DFT results

formula	functional	remark	energy barrier measured from the isolated adsorbed reactants [eV]
W(110) surface reaction step WCl₅(s) + AlH₃(s) → AlH₃Cl(s) + WCl₄(s), with (s) denoting an adsorbed surface species	r²SCAN+rVV10//rev-vdW-DF2	the same calculation in rev-vdW-DF2 missed its lab check; close to its periodic image, so may depend on the cell's size; only an estimate, as no saddle converged	0.12
the reaction NH3* + O* → NH2* + OH* on Al-terminated Ni2Al3(10-11)	rev-vdW-DF2	this method missed its lab check	0.40